Within HSE06, Cu3(SeO3)2F2 (C2/m) is found to have a high-frequency relative permittivity of 3.44, a refractive index of 1.85, a birefringence of 0.203, a below-gap reflectance of 0.090 and an electronic polarizability αe of 18.1 Å³ per formula unit.
Within HSE06, the barium magnesium fluoride Ba₆Mg₇F₂₆ (Immm) is found to have a high-frequency relative permittivity of 2.21, a refractive index of 1.49, a birefringence of 0.008, a below-gap reflectance of 0.038 and an electronic polarizability αe of 36.5 Å³ per formula unit.
Within r²SCAN and HSE06, Ca1 Mn1 O1 Se1 (Cmc2₁) is found to have a high-frequency relative permittivity of 4.66, an ionic dielectric constant of 5.20, a refractive index of 2.16, a birefringence of 0.125, a below-gap reflectance of 0.134 and an electronic polarizability αe of 10.2 Å³ per formula unit.
La2 O5 S2 Ti2 (I4/mmm) was studied in r²SCAN (remark: has imaginary modes), where its high-frequency relative permittivity equals 6.22, its refractive index equals 2.49, its birefringence equals 0.019, its below-gap reflectance equals 0.183, its electronic polarizability αe equals 27.0 Å³ per formula unit and its maximum polar LO phonon wavenumber equals 1025 cm^-1.
beta-Y₂NCl₃ was studied in r²SCAN, where its high-frequency relative permittivity equals 3.70, its ionic dielectric constant equals 4.53, its refractive index equals 1.92, its birefringence equals 0.146, its below-gap reflectance equals 0.100 and its electronic polarizability αe equals 15.6 Å³ per formula unit.
Within HSE06, the zinc nickel cobalt fluoride ZnNiCoF₆ (P3̄1c) is found to have a high-frequency relative permittivity of 2.43, a refractive index of 1.56, a birefringence of 0.037, a below-gap reflectance of 0.048 and an electronic polarizability αe of 7.77 Å³ per formula unit.
Within HSE06, double perovskite LiBa₂ReO₆ is found to have a high-frequency relative permittivity of 4.09, a refractive index of 2.02, a birefringence of 0.000, a below-gap reflectance of 0.115 and an electronic polarizability αe of 16.2 Å³ per formula unit.
Within HSE06, SnP2O6F2 (P-3) is found to have a high-frequency relative permittivity of 2.39, a refractive index of 1.55, a birefringence of 0.080, a below-gap reflectance of 0.046 and an electronic polarizability αe of 10.9 Å³ per formula unit.
Within r²SCAN and r²SCAN+rVV10, In4 S4 Si1 (Cc) is found to have a high-frequency relative permittivity of 11.2, an ionic dielectric constant of 24.4, a refractive index of 3.35, a birefringence of 0.497, a below-gap reflectance of 0.292 and an electronic polarizability αe of 42.1 Å³ per formula unit.
Within r²SCAN+U and PBEsol+U, the barium vanadium oxide Ba₃V₂O₇ (I4/mmm) (remark: has imaginary modes) is found to have a high-frequency relative permittivity of 6.00, a refractive index of 2.45, a birefringence of 0.043, a below-gap reflectance of 0.177, an electronic polarizability αe of 25.1 Å³ per formula unit and a maximum polar LO phonon wavenumber of 658 cm^-1.
MgAs2O6 (P-31m) was studied in HSE06, where its high-frequency relative permittivity equals 3.36, its refractive index equals 1.83, its birefringence equals 0.196, its below-gap reflectance equals 0.086 and its electronic polarizability αe equals 9.41 Å³ per formula unit.
Within HSE06, the lanthanum yttrium oxide LaY₃O₆ (C2) is found to have a high-frequency relative permittivity of 3.57, a refractive index of 1.89, a birefringence of 0.004, a below-gap reflectance of 0.095 and an electronic polarizability αe of 17.4 Å³ per formula unit.
Within HSE06, Sr2MgBiSb (Cmc21) is found to have a high-frequency relative permittivity of 9.24, a refractive index of 3.04, a birefringence of 0.073, a below-gap reflectance of 0.255 and an electronic polarizability αe of 30.0 Å³ per formula unit.
Within r²SCAN, vaterite calcium carbonate (C2/c) (remark: has imaginary modes) is found to have a high-frequency relative permittivity of 2.60, a refractive index of 1.61, a birefringence of 0.116, a below-gap reflectance of 0.055, an electronic polarizability αe of 5.20 Å³ per formula unit and a maximum polar LO phonon wavenumber of 1572 cm^-1. As measured, CaCO3 (R-3c) has a size of the birefringence of 0.172 (chalk pigment). As measured, CaCO3 (calcite) has a refractive index of 1.658 (at 589 nm, one index of a birefringent crystal). As measured, CaCO3 (calcite, R-3c) has an electronic permittivity of 2.182 (along c, extrapolated from visible refractive index, refractive index dispersion).
Within HSE06, Dy3 F1 O12 Se4 (P6₃mc) is found to have a high-frequency relative permittivity of 2.94, a refractive index of 1.71, a birefringence of 0.018, a below-gap reflectance of 0.069 and an electronic polarizability αe of 29.5 Å³ per formula unit.
Al3 B1 C1 (P6₃/mmc) was studied in r²SCAN, where its high-frequency relative permittivity equals 10.7, its ionic dielectric constant equals 75.7, its refractive index equals 3.28, its birefringence equals 0.440, its below-gap reflectance equals 0.283 and its electronic polarizability αe equals 11.0 Å³ per formula unit.